Calculated properties

DFT-PBEsol gives MgBaLi<sub>4</sub>Si<sub>2</sub> (Pmm2) a maximum first-shell bond length around magnesium of 3.448 Å.

DFT (r2SCAN) gives MgZn2Te3 (Cm) (+1% uniaxial strain along [100]) a maximum first-shell bond length around magnesium of 2.800 Å and an average lateral strain of -0.307 %.

DFT (LDA) gives ZnMgF<sub>4</sub> (Cmmm) (biaxial ε<sub>∥</sub> = -1.5%, (001) plane) a maximum first-shell bond length around magnesium of 1.977 Å.

DFT-PBE gives SnMg<sub>4</sub>SiO<sub>8</sub> (P2/m) (under an applied pressure of 12 GPa) a maximum first-shell bond length around magnesium of 2.294 Å and a (V − V<sub>0</sub>)/V<sub>0</sub> of -7.799 %.